According to r²SCAN+D3(BJ), Zr3Te2 (space group I4/mmm) has a lowest optical phonon frequency at Γ (imaginary shown as negative) of 63.19 cm-1.
According to MS-B86bl, Sn2TiSe6 (space group C2/m) (remark: doubtful: it includes the strain energy of another functional's geometry) has a formation energy per atom of -0.5 eV/atom.
At the hybrid DFT (HSE06) level, RhIr2 (space group I4/mmm) shows a computed bandgap energy of 0.0 eV.
According to hybrid DFT (HSE06), AlB2-type CrB2 (+2.25% biaxial strain in the (11-20) plane, other dimensions held) has a lowest optical phonon frequency at Γ (imaginary shown as negative) of 390.4 cm-1.